Task: estimate the harmonic transition-state theory on rev-vdW-DF2 result for the decomposition of surface-bound (CH3)3CNH to surface-bound (CH3)3CN and hydrogen adatom on Mo(110) (remark: this method missed its lab check on barriers).
Answer: 200 °C forward rate constant, log10(k/s⁻¹) 11.5, 300 °C forward rate constant, log10(k/s⁻¹) 11.9, 400 °C forward rate constant, log10(k/s⁻¹) 12.1 and log10 of the reverse reaction rate per site in s⁻¹ at unit coverages and 300 °C 0.7

Q: What does HSE06 on r2SCAN+rVV10 geometries give for an antipolar Pbca ZrO2 (011) slab in vacuum (3 cation layers) (orientation given in the axes of a 10.1 × 5.3 × 5.1 Å cell, both faces clean) (remark: not checked against measurements)?
A: The bulk energy of the parent phase with respect to monoclinic P21/c bulk is 55.1 meV per cation.

Task: estimate the r2SCAN+rVV10 result for wurtzite GaN with In on 33.3% of the cation sites (stress-free, one quasi-random Ga32In16N48 cell, uniform polarization reversal through the layered hexagonal structure) (remark: not checked against measurements).
Answer: polarisation switching barrier 419.7 meV per formula unit, ΔE between final and initial polarization states, E_final − E_initial, with dopants kept on their original sites 0.2 meV per formula unit and Ps along c (ΔP/2) 124.0 μC cm⁻²

Task: estimate the HSE06 on r2SCAN+rVV10 geometries result for a stack of MoS2, WS2 and WS2 (bottom to top) in AbA BcB CbC stacking (anion positions in capital letters, lowest plane first, strained to remove the lattice mismatch) (remark: not checked against measurements).
Answer: calculated energy gap 1.40 eV

Task: estimate the optB88-vdW//rev-vdW-DF2 result for IrF3 on the Al/Ir-terminated (110) surface of IrAl (remark: the same calculation in rev-vdW-DF2 missed its lab check).
Answer: chemisorption or physisorption energy (negative if bound) -5.43 eV and formation energy (reference species: Ir(s), HF(g), H2(g)) -0.20 eV

Task: estimate the transition-state theory on optB88-vdW//r2SCAN+rVV10 result for the reaction Si-H* + SiHCl3 → Si-SiCl3* + H2 on Si(110), with one H on each top Si atom (1.25 nm² cell, gas at 10 Pa) (remark: r2SCAN+rVV10 missed its lab check on sticking probabilities; with estimated vibrations).
Answer: base-10 logarithm of the unimolecular rate constant from the adsorbed state in s⁻¹ at 250 °C -12.8

Task: estimate the LC-ωPBE-D3(BJ)/SMD//B3LYP-D4 result for the aqueous cleavage of the Si-Si bond of SiH2(SiH3)-SiH3 (a cluster model of silicon) by F⁻ (1 further explicit water, etchant at 1 mol/L, associative path) (remark: this method missed its lab check; with so few waters the separated reactants lie too high, so the etchant seems too reactive).
Answer: relative Gibbs energy of TS4 (hydrogen transfer, 25 °C, separated reactants taken as zero) 74.8 kJ/mol and ΔGPC relative to isolated reactants (T = 25 °C) -42.8 kJ/mol

Task: estimate the HISS result for N on O's site in amorphous In-Ga-Zn oxide (In:Ga:Zn = 2:1:1) (at an O site originally bonded to Zn at 1.94 Å, In at 2.12 Å, In at 2.14 Å, In at 2.19 Å) (remark: a learned potential made the glass; not checked against measurements, and a related check on crystals missed; a single hole may be bound too weakly; one site in one model).
Answer: correlation energy U including structural relaxation -0.65 eV

Q: What does ωB97X-D3(BJ) give for gaseous AlCl(SMe)⁺ (singlet, cation of: chloro(methanethiolato)aluminium)?
A: The interatomic distance d(Al-Cl) is 2.006 Å, the interatomic distance d(Al-S) is 2.088 Å and the chlorine–aluminum–sulfur angle is 179 deg.

Q: What does transition-state theory on ωB97M-V//r2SCAN+rVV10 give for the reaction CF3COOH → O2CCF3* + H* on non-crystalline Al2O3 with 7.2 surface OH groups per square nanometer (supercell area 1.11 nm², p_gas = 10 Pa) (remark: r2SCAN+rVV10 missed its lab check on sticking probabilities; one patch of a glass that a learned potential made; other bonds change too; the slab has a lower form; with estimated vibrations)?
A: The base-10 logarithm of the unimolecular rate constant from the adsorbed state in s⁻¹ at 250 °C is 11.3.

Q: What does r²SCAN give for the coincidence interface of Rh(111) with Ti-terminated TiN(111) (16:13 lattice match, 13.9° rotation, strains of -0.4% and -0.4% in TiN) (remark: an idealized interface)?
A: The lowest formation energy of an interfacial Rh vacancy (against bulk Rh) is 1.38 eV and the lowest formation energy of an interfacial Rh interstitial (against bulk Rh) is 4.69 eV.

Q: What does r²SCAN give for hexagonal tantalum nitride (TaN) [P-6m2, No. 187] (WC structure, uniaxial tensile stress along [0001] superimposed on a constant 2 GPa hydrostatic tension, stress and strain measured from the hydrostatically prestressed state) (remark: past the first instability in r2SCAN)?
A: The transverse strain along [2-1-10] at 17.5% tensile strain is -1.6 %, the transverse strain along [2-1-10] at 20% tensile strain is -1.7 %, the transverse strain along [2-1-10] at 22.5% tensile strain is -1.7 %, the transverse strain along [2-1-10] at 25% tensile strain is -1.7 %, the transverse strain along [2-1-10] at 27.5% tensile strain is -1.7 % and the transverse strain along [2-1-10] at 30% tensile strain is -1.6 %.

Task: estimate the r2SCAN+rVV10 result for the reaction GeH4(g) + Cl* → H* + GeH3Cl(g) (exchange with a surface group; the two bonds swap partners) at a surface Sn atom next to Ge on Cl-covered Ge(001)-2×1 (2.56 nm² cell) (remark: not checked against measurements).
Answer: adsorption energy before reaction (negative if bound) -0.18 eV, reaction energy from separated reactants to separated products 0.20 eV, E(adsorbed products) − E(separated reactants), before desorption 0.00 eV and energy cost of desorbing the gaseous product from the surface 0.20 eV

Q: What does ωB97M-V//ωB97X-D3(BJ) give for MoCl3⁺ formation from gaseous MoCl3I⁺ by neutral loss of I (remark: not checked against measurements)?
A: The energy change on dissociation at 0 K is 2.32 eV.

Q: What does rev-vdW-DF2 give for the decomposition of surface-bound CHCHCHCHC to surface-bound CCHCHCHC and hydrogen adatom on Ir(111)?
A: The dTS(C-H), breaking bond is 1.32 Å, the imaginary frequency of the transition state (magnitude, rigid slab) is 209 cm-1, the net Bader charge of the adsorbate at the transition state is -0.56 e and the ZPE correction to the forward barrier is -0.13 eV.

Task: estimate the PBEsol ΔSCF on r2SCAN+rVV10 geometries result for a surface O atom (bonded to 3 Hf; 1.8 Å below the surface's top heavy atom; one of 3 alike) of monoclinic HfO2(-111) fluorinated to 18.3 F atoms/nm² (remark: its lab check passed, but had no case like this; the surface is metastable, as it has a lower form).
Answer: O 1s photoelectron peak position on a vacuum-referenced binding-energy scale calibrated with one experimental line 538.36 eV and binding energy offset of the oxygen 1s photoemission peak from the substrate's own peak 0.53 eV